Calculated properties

According to GGA-PBEsol, a tellurium-on-arsenic substitution (site 3 of 6) in In2GaAs3 (space group P3m1, #156) (doped with 5.56% tellurium) has a theoretical electronic gap between occupied and empty levels of 0.000 eV.
At the rev-vdW-DF2 level, Mo3PtSSe4Te3 (space group Pm) shows a heat of formation of -0.42 eV atom⁻¹.